Calculated properties

MgMoN2 (P63/mmc), +4.5% biaxial strain in the (10-10) plane
functional: vdW-DF3-opt1
energy relative to the unstrained cell: 61.93 meV/atom
mean in-plane stress, positive in tension: 21.28 GPa